Calculated properties

With DFT-PBEsol, we obtain for layered hexagonal (held flat) ZnO with Ca on 25% of the cation sites (clamped to the wurtzite phase's (0001) plane at +1% biaxial strain, one quasi-random Zn36Ca12O48 cell) (remark: not checked against measurements) a ΔE vs. wurtzite film of 130.9 meV per formula unit.